Calculated properties

titanium vanadium niobium oxide (TiV<sub>2</sub>NbO<sub>8</sub>) (Pmmm) by SCAN => DOS near E<sub>F</sub> (about ±0.4 eV) 0.318 states/eV per atom, spin polarization near the Fermi level 80.22 %, maximum atom-resolved spin moment 1.396 Bohr magnetons
copper(I) gallium oxide (P3m1) by DFT (PBE) => net magnetization 0.04 μ_B/atom
Rb2CrF6 (Fm-3m), +3% biaxial strain in the (001) plane by revTPSS => spin polarization near the Fermi level 100 %, maximum atom-resolved spin moment 1.913 Bohr magnetons, strain-induced change in total energy -1.608 meV per atom, average in-plane stress (σ<sub>xx</sub> + σ<sub>yy</sub>)/2 (tensile > 0) 0.465 GPa
scandium mononitride (Fm-3m), -1% uniaxial strain along [111] by DFT (PBEsol) => DOS near E<sub>F</sub> (about ±0.2 eV) 0.032 states/eV per atom, strain-induced change in total energy 1.528 meV per atom, tension-positive uniaxial stress -4.021 GPa
vanadium chromium chloride (VCrCl<sub>6</sub>), ultrathin sheet, +3% biaxial strain in its plane by DFT (PBEsol) => maximum atom-resolved spin moment 2.878 Bohr magnetons, strain-induced change in total energy 8.210 meV per atom, average in-plane stress σ<sub>2D</sub> (+ tensile, − compressive) 1.190 N/m
Zn<sub>2</sub>SSe (P3m1) by DFT (r2SCAN) (remark: without LO-TO splitting) => highest-frequency Γ mode without LO–TO splitting 305 cm^-1
epsilon-indium(II) selenide, +2% biaxial strain in the (0001) plane by PBE+D3(BJ) => V/N 29.7 Å³ per atom
tin(IV) nitride (I-43d) by DFT-LDA (remark: doubtful: it includes the strain energy of another functional's geometry) => enthalpy of formation 0.04 eV/atom
Hf2GeNbO8 (Pmm2), on the lattice of Hf2ZrNbO8 by DFT (PBE) (remark: doubtful) => DOS near E<sub>F</sub> (about ±0.4 eV) 0.201 states/eV per atom
intermetallic RuMn (Pm-3m) by DFT (PBE) => compression modulus 210 GPa
intermetallic Sr<sub>2</sub>ZnBi<sub>2</sub> (Ibam), -1.2% uniaxial strain along [001] by PBE+D3 => computed bandgap 0.00 eV
body-centered tetragonal indium metal by DFT (r2SCAN) (remark: doubtful) => DOS near E<sub>F</sub> (about ±0.4 eV) 0.467 states/eV per atom
SnSSe (R3m), on the lattice of WSSe by DFT-LDA => DOS near E<sub>F</sub> (about ±0.2 eV) 0.587 states/eV per atom, mean Fermi speed 7.249 10⁵ m/s
Y<sub>2</sub>OTe<sub>2</sub> (P-6m2), -2% uniaxial strain along [0001] by DFT (r2SCAN) => unit-cell parameter a 4.014 Å, c-axis lattice parameter 9.813 Å, ρ 5.445 g/cm^3, average nearest-neighbour interatomic distance 2.723 Å, shortest Te nearest-neighbour distance 2.994 Å, longest Te bond length in the first coordination shell 3.011 Å
Pb<sub>4</sub>SeTe<sub>3</sub> (R-3m) by PET-MAD-S 1.6 (machine-learned potential) => enthalpy of formation -0.56 eV/atom
yttrium scandium nitride (YSc<sub>4</sub>N<sub>5</sub>) (Immm), -1% biaxial strain in the (100) plane by DFT (PBE) => strain-induced change in total energy 3.475 meV per atom, average in-plane stress (σ<sub>xx</sub> + σ<sub>yy</sub>)/2 (tensile > 0) -4.454 GPa